Compound	Symmetry	Case	Theory	Remark	Result
zinc blende ZnSe	-	silicon interstitial	DD-RSH-CAM	-	distance from the Si atom to its nearest neighbour, Zn (charge +2) 2.68 Å; distance from the Si atom to its nearest neighbour, Se (charge +1) 2.36 Å; distance from the Si atom to its nearest neighbour, Se (charge 0) 2.18 Å; distance from the Si atom to its nearest neighbour, Se (charge -1) 2.27 Å; distance from the Si atom to its nearest neighbour, Zn (charge -2) 2.28 Å
amorphous In-Ga-Zn-O (In:Ga:Zn = 10:1:1)	-	O atom (bonded to 3 In; 2.58 Å from the defect) at interstitial H (charge -1; as a hydroxyl; nearest metals In at 2.6 Å, In at 2.6 Å, In at 2.8 Å, In at 2.9 Å and In at 3.0 Å)	HSE06 on r2SCAN geometries	such values missed their lab check; a learned potential made the glass; it may ionize in a larger cell; metals trap two of the electrons, and in HSE06 such forms are almost never as stable as charge +1; includes a lasting rearrangement of the glass; the sign means little, as η is near 1	quadrupole coupling C_Q of ¹⁷O -4.37 MHz
O vacancy in the vicinity of the a-In$_2$O$_3$/a-HfO$_2$ interface	-	at a depth of 1.7 Å in amorphous HfO$_2$ from interface 2, with 3 Hf and 1 In nearest neighbors, E$_F$ = E$_{VBM}$ of a-In$_2$O$_3$, relative to molecular O$_2$	HISS	one site in one model; a nearby site is lower; a lower state of another sort isn't counted; a lower structure may be missing; not checked against measurements	formation energy (charge +2) -3.48 eV
N_S in free-standing monolayer 2H-WS$_2$ under 2% biaxial compressive strain	-	-	HSE06 hybrid DFT	-	most stable charge with Fermi level in mid gap -1 e; highest stable charge 0.00 e; lowest stable charge -1 e
WCl adsorbed on W(110)	-	-	optB88-vdW//rev-vdW-DF2	the same calculation in rev-vdW-DF2 missed its lab check; some starts fell apart, so it may be short-lived	formation energy (against W(s), HCl(g) and H2(g)) -0.79 eV
In on Si's site in free-standing monolayer MoSi2N4	-	-	HSE06 hybrid DFT	such sites, shapes and spins missed their lab check	net spin moment (charge 0) 1 μB; distance from the In atom to its nearest neighbour, N (charge 0) 2.01 Å; Bader charge of the In atom (charge 0) 1.67 e; net spin moment (charge -1) 0.0 μB; distance from the In atom to its nearest neighbour, N (charge -1) 2.02 Å; Bader charge of the In atom (charge -1) 1.67 e
gaseous InH⁻	-	doublet, anion of: indium monohydride	ωB97X-D3(BJ)	-	Hirshfeld charge on the In atom -0.70 e; Hirshfeld charge on the H atom -0.29 e; Hirshfeld spin population on the In atom 0.97; Hirshfeld spin population on the H atom 0.03
amorphous In-Ga oxide (In:Ga = 3:1)	-	O atom (bonded to 3 In and 1 Ga; 3.91 Å from the defect) at an O vacancy (charge +2; the missing O was bonded to 4 In; nearest metals In at 2.3 Å, In at 2.3 Å, In at 2.5 Å, In at 3.0 Å and In at 3.2 Å)	r2SCAN meta-GGA	such values missed their lab check; a learned potential made the glass; includes a lasting rearrangement of the glass	quadrupole coupling C_Q of ¹⁷O 2.39 MHz; field-gradient asymmetry η 0.63
TaN (tantalum(III) nitride)	P$\bar{6}$m2	carbon interstitial, other low-energy geometry: C_N with the ejected host N off-lattice, C–Ta coordination number 6, C offset 0.03 Å from the nearest ideal N site	r2SCAN meta-GGA	-	vibrational energy ħω of C in the fixed host (lowest of three modes) 75 meV; vibrational energy ħω of C in the fixed host (middle of three modes) 77 meV; vibrational energy ħω of C in the fixed host (highest of three modes) 83 meV
the reaction cyclo[CH2CH2CH2CH2CH2CH2]* → cyclo[CH2CH2CH2CH2CH2CH]* + H* on Ru(0001)	-	-	harmonic transition-state theory on r2SCAN+rVV10//rev-vdW-DF2	the same calculation in rev-vdW-DF2 missed its lab check on barriers	log10 of the forward rate constant in s⁻¹ (200 °C) 6.9; log10 of the forward rate constant in s⁻¹ (300 °C) 7.9; log10 of the forward rate constant in s⁻¹ (400 °C) 8.6; log10 of the backward rate constant in s⁻¹ (300 °C, per site at unit coverages) 5.5; log10 of the reaction probability per collision from the gas (300 °C) -0.1
BaTiO$_3$ perovskite with 2 Al on Ti sites and 1 oxygen vacancy per 8 f.u.	-	stress-free P4mm structure, most stable ordering found, pseudocubic frame with a ≤ b ≤ c	DFT-LDA	the same calculation in PBEsol on the r2SCAN+rVV10 structure missed its lab check	optical permittivity along a 5.82; optical permittivity along b 5.82; optical permittivity along c 5.49
rhombohedral barium metatitanate	-	chlorine interstitial, at the chemical-potential limit giving the lowest formation energy, Δμ(Cl) = -1.52 eV (elemental reference)	r2SCAN with HSE06 band edges	a lower state may be missing; the guest may have taken a host atom's site; not checked against measurements	formation energy with Fermi level at valence band top (charge +1) 3.18 eV; formation energy with Fermi level at valence band top (charge -1) 8.58 eV; formation energy with Fermi level in mid gap 5.16 eV
diamond cubic elemental silicon	-	migration of the carbon interstitial, path: the lowest for long-range travel, charge 0	r2SCAN meta-GGA	-	migration barrier 0.68 eV
the reaction iPr-amd* + NH3* → HiPr-amd* + NH2* on Co(0001)	-	HiPr-amd: N,N'-diisopropylacetamidine, iPr-amd: N,N'-diisopropylacetamidinate	optB88-vdW//rev-vdW-DF2	not checked against measurements	reaction energy (each species adsorbed separately) 0.34 eV
melt-quenched amorphous InGaZnO$_4$ (quench rate 270 K/ps)	-	O atom (bonded to 3 Ga; 3.40 Å from the defect) at interstitial H (charge -1; as H on metal; nearest metals Ga at 1.6 Å, Zn at 2.5 Å, Zn at 2.8 Å, Ga at 3.1 Å and Ga at 3.2 Å)	r2SCAN meta-GGA	such values missed their lab check; a learned potential made the glass; usually not the lowest form at this charge	quadrupole coupling C_Q of ¹⁷O 6.44 MHz; field-gradient asymmetry η 0.35
amorphous HfO2 with 6.7 OH per nm²	-	inhibitor layer of trimethoxy(phenyl)silane (bound by SiPh(OMe)3 + H* → SiC8H11O2* + CH4O), 1.19 nm² cell, 0.8 molecules per nm²	r2SCAN+rVV10	one patch of a glass that a learned potential made; sensitive to the site	fraction of the surface covered by the molecules' van der Waals spheres 0.41; diameter of the widest opening 6.7 Å; mean height of the molecules' top atoms above the surface 3.9 Å
gaseous Ga(NCO)3	-	-	PBE0-D3(BJ)	-	dipole moment 0.00 D; HOMO energy -9.20 eV; theoretical HOMO-LUMO gap 7.38 eV; zero-point energy 107.1 kJ/mol; standard entropy at 298 K 432 J/(mol K); harmonic wavenumber of the strongest infrared band 2347 cm-1
Mo (molybdenum)	Im$\bar{3}$m	fluorine displaced off-center from the molybdenum lattice site	GGA-PBEsol	not checked against measurements	formation energy relative to that of F's most stable site 0.00 eV
Si(NHSiH$_3$)$_2$F-NHSiH$_3$ + HF reaction in water (Si–N bond breaking, silicon nitride cluster model)	-	3 additional explicit water molecules, 1 M etchant, associative mechanism	ωB97M-V/SMD//B3LYP-D4	this method missed its lab check	Gibbs energy of the reactant complex relative to the separated reactants (25 °C) 30.4 kJ/mol; Gibbs energy of the first transition state relative to the separated reactants (Si-F forms and 2 H transfers, 25 °C) 48.0 kJ/mol; Gibbs energy of the first intermediate relative to the separated reactants (adduct, 25 °C) 32.1 kJ/mol; Gibbs energy of the second intermediate relative to the separated reactants (adduct, 25 °C) -10.0 kJ/mol; Gibbs energy of the third transition state relative to the separated reactants (Si-N breaks, 25 °C) 1.9 kJ/mol; Gibbs energy of the product complex relative to the separated reactants (25 °C) -26.5 kJ/mol
the reaction CF3CCHC(CF3)O* → CF3CCHC(CF2)O* + F* on Al-terminated θ-CuAl2(001)	-	-	harmonic transition-state theory on rev-vdW-DF2	this method missed its lab check on barriers	log10 of the backward rate constant in s⁻¹ (300 °C, per site at unit coverages) -7.9
Ir(111) with a quarter monolayer of O adsorbed at fcc hollows in a (2×2) pattern	-	surface Ir atom (bonded to 9 Ir, and to Cl of the adsorbate; 1.2 Å below the adsorbate-free surface's top heavy atom; one of 3 alike) beside reacted GeCl4 (split into ClGe (on Ir) and 3 × Cl (on Ir)), adsorbed at a surface density of 0.98 × 10¹⁴ per cm²	r2SCAN+rVV10	other products may be lower	shortest bond length Ir-Ir 2.69 Å; longest bond length Ir-Ir 2.74 Å; bond length Ir-Cl (to the adsorbate) 2.31 Å
complexation reaction [MoO$_4$]²⁻ + H$_3$PO$_4$ = [MoO$_2$(PO$_4$)(OH)(H$_2$O)]²⁻ in water	-	ligand, in any protonation state: phosphate	ωB97M-V/SMD//B3LYP-D4 with 12 explicit outer waters plus a DLPNO-CCSD(T) correction found without them	not checked against measurements, and ωB97M-V/SMD's mean absolute error on binding constants is 1.8 log units	log10 of the equilibrium constant at 25 °C 1.0
LaRuSi2	P21/m	r2SCAN structure, axes b < a < c	HSE06 + Boltzmann transport with a constant mean free path	the same calculation in r2SCAN missed its lab check; a component's sign depends on the scattering that is assumed	ordinary weak-field Hall coefficient at 295 K (negative if electron-like) (averaged over directions) 2.14 ×10⁻¹⁰ m³/C
gas-phase dissociative electron attachment e⁻ + GeCl2(OiPr) → GeCl2 + OiPr⁻	-	-	r2SCAN-D4//ωB97X-D3(BJ)	not checked against measurements	thermochemical threshold energy at 0 K 0.14 eV
amorphous In-Ga-Zn oxide (In:Ga:Zn = 1:1:4)	-	O atom (bonded to 4 Zn; 3.22 Å from the defect) at an O vacancy (charge 0; the missing O was bonded to 1 In, 1 Ga and 2 Zn; nearest metals Ga at 1.6 Å, Zn at 1.7 Å, In at 2.4 Å, Zn at 2.6 Å and Zn at 3.3 Å)	r2SCAN meta-GGA	not checked against measurements; a learned potential made the glass; with the core hole its sign may differ	initial-state O 1s binding-energy shift (relative to its element's mean in the defect-free film) -0.17 eV; initial-state O 1s binding-energy shift (relative to the same atom without the defect) 0.07 eV
the aqueous cleavage of the Si-O bond of SiF3-OB(OH)2 (a cluster model of borosilicate glass) by H3PO4	-	3 further explicit waters, etchant at 1 mol/L, associative path	ωB97M-V/C-PCM//B3LYP-D4	this method missed its lab check	Gibbs energy of the product complex relative to the separated reactants (25 °C) 23.7 kJ/mol
zinc-blende GeSi	F-43m	Cr on Ge's site, ordered model, neutral, 2 unpaired electrons, 1e20 defects/cm³	HSE06 (partly with r2SCAN force constants) + T-matrix and Boltzmann transport	the same calculation in r2SCAN missed its lab check; leaves out scattering by the defect's spin or reorientation; from a small supercell, whose images affect the defect strongly; the real, disordered material conducts heat much less well	mean phonon-defect scattering rate from the force-constant change alone (0.5 THz) 0.033 ns⁻¹; mean phonon-defect scattering rate from the force-constant change alone (1 THz) 0.57 ns⁻¹; mean phonon-defect scattering rate from the force-constant change alone (1.5 THz) 3.7 ns⁻¹; mean phonon-defect scattering rate from the force-constant change alone (2 THz) 32 ns⁻¹; mean phonon-defect scattering rate from the force-constant change alone (3 THz) 92 ns⁻¹; mean phonon-defect scattering rate from the force-constant change alone (4 THz) 66 ns⁻¹
thermal ALD of TiAl on Al-terminated γ-TiAl(110) from TiBr4, then Al(N(CH3)2)3, then H2	-	doses: 10 Pa for 2 s then 100 Pa for 10 s then 100 Pa for 10 s, with 5 s purges	a mean-field microkinetic model on rev-vdW-DF2 (worse than guessing on published processes)	this model missed its lab check; saturation is unsure, as dense layers rebuild the surface; no growth of TiAl, with solid TiC favoured; that may be false, as this functional puts deposition too far uphill; not yet steady	net Al growth per cycle (200 °C) -0.031 atoms/nm²; net Ti growth per cycle (200 °C) -0.032 atoms/nm²
reaction AlCl2(NC4H8)(g) + e⁻ → AlCl(NC4H8)⁺(g) + Cl⁻(g) + e⁻	-	ligand: pyrrolidino	PBE0-D3(BJ)//ωB97X-D3(BJ)	not checked against measurements	thermochemical threshold energy at 0 K 8.48 eV
Be/Hf co-substituted wurtzite AlN with cation-site fractions of 8.33% Be and 8.33% Hf	-	stress-free, Al$_{40}$Be$_4$Hf$_4$N$_{48}$ SQS supercell, one configuration	DFT-LDA	-	longitudinal sound speed along c at open circuit 8.99 km/s
wurtzite aluminium nitride	P6$_3$mc	carbon interstitial, charge +1, spin 1/2, about Cs symmetry, nucleus: N with 4 Al at 1.86 to 1.91 Å, 3.73 Å from the atom with the most spin, mean of 2 alike	HSE06 hybrid DFT	-	principal ¹⁴N hyperfine value (smallest in size) 2.98 MHz; principal ¹⁴N hyperfine value (middle in size) 3.02 MHz; principal ¹⁴N hyperfine value (largest in size) 5.71 MHz; core-polarization part of the isotropic ¹⁴N hyperfine coupling -0.70 MHz
α-cristobalite SiO$_2$(101) surface with a single-silanol density of 4.9 nm⁻²	-	reaction O-Ru(C5H5)* + HCOOH → O-Ru(O2CH)* + CpH (co-reactant's ligand exchange; following O-H* + RuCp2 → O-Ru(C5H5)* + CpH; the grafted Ru is bonded to one O and one OH of the surface), 1.63 nm² supercell	r2SCAN+rVV10	not checked against measurements	adsorption energy before reaction (negative if bound) -1.04 eV